compound, symmetry, method, result
Sr-Bi compound SrBi, No. 225, r2SCAN, enthalpy of formation -0.73 eV/atom
scandium gallium carbide Sc2GaC, No. 194, r2SCAN, density 4.14 g/cm³; energy above the lowest-energy combination of other phases 70 meV atom⁻¹; energy of cohesion 5.25 eV/atom; total density of states (TDOS) at EF 0.59 per eV per atom